DFT results

We ran r2SCAN meta-GGA on Sc₄TaC₄ (C2/m, no. 12) and found that its volume is 13.8 Å³ per atom.
We ran HSE06 hybrid DFT on Zn₂InPN₄ (Pmn2₁, no. 31) and found that its volume is 11.5 Å³ per atom.
We ran r2SCAN meta-GGA on Lu₉V₆C₁₄ (C2/m, no. 12) and found that its volume is 12.4 Å³ per atom.
We ran r2SCAN meta-GGA on Sr3LaH9 (P3m1) and found that its volume is 15.0 Å³ per atom.